{"compound": "hexagonal WN (10-10) deposited on tetragonal SnF4 (001)", "method": "r2SCAN+rVV10", "remark": "this method failed a lab check: work of separation", "work of separation [J m-2]": 0.389}